Pb2PaMoO6 [C2/m, monoclinic] was studied in r2SCAN+U, where its largest spin moment within a sphere equals 1.75 μB.
Within r2SCAN, Cr2MnZnN [Amm2, orthorhombic] is found to have a largest spin moment within a sphere of 3.19 μB.